Q: What does rev-vdW-DF2 give for a neutral V vacancy in V2ZnN (space group P63/mmc) (32-atom cell, from the pure elements) (remark: doubtful: it includes the strain energy of another functional's geometry)?
A: The formation energy is 2.10 eV.

Task: estimate the DFT (PBEsol) result for the neutral lanthanum vacancy (14-fold site) in La5Al2Sn (space group #140) (32 atoms per supercell, pure elements as reference).
Answer: formation energy 1.98 eV

Q: What does r2SCAN meta-GGA give for a neutral P-on-Si antisite (site 1 of 2) in PdSi3P4 (space group I-42m) (32-atom cell, from the pure elements)?
A: The formation energy is 1.57 eV.

Q: What does DFT (PBEsol) give for a neutral Al vacancy (site 6 of 6) in Al6P2As3Sb (space group Pmm2) (24-atom cell, from the pure elements)?
A: The formation energy is 2.66 eV.